DFT results

Ga$_2$AlN$_2$P (space group Imm2); MACE-MPA-0 (machine-learned potential); bulk modulus B$_0$ 105 GPa
Ge$_2$Sn (space group I-4m2); WC; theoretical band gap 0.00 eV